DFT results

At the r²SCAN+rVV10 level, Bi3Sb3Se4Te5 in Cm (remark: doubtful: it includes the strain energy of another functional's geometry) shows a formation energy of -0.2 eV/atom.
At the LDA level, Pt$_{2}$Cu in #140 (remark: doubtful: it includes the strain energy of another functional's geometry) shows a formation energy of 0.1 eV/atom.
According to LDA, Ga3Al2P3As2 in R3m has a formation energy of -0.4 eV/atom.
At the PBE level, Pd3Pt3Si2 in Pmmm (remark: doubtful: it includes the strain energy of another functional's geometry) shows a formation energy of -0.4 eV/atom.
At the MS2 level, RbFeTe$_{2}$ in #15 (remark: doubtful: it includes the strain energy of another functional's geometry) shows a formation energy of -0.5 eV/atom.
According to MACE-MPA-0 (machine-learned potential), MnCoPdPt in Pmm2 (remark: not the ground state) has a formation energy of -0.2 eV/atom.
According to PBEsol, Ge$_{2}$SbInTe$_{5}$ in #156 (remark: doubtful: it includes the strain energy of another functional's geometry) has a formation energy of -0.2 eV/atom.
At the rev-vdW-DF2 level, Cd3F2Br4 in I4/mmm (remark: doubtful: it includes the strain energy of another functional's geometry) shows a formation energy of -1.3 eV/atom.